DFT results

formula & symmetry & functional & remark & alloy formation enthalpy from the R3 parent compounds Na2TlBiI6 and Na2TlBiBr6 [meV/atom] \\
\hline
Na2TlBiI4Br2 & P1, triclinic & r2SCAN+D4 & doubtful: it includes the strain energy of another functional's geometry & 7.312 \\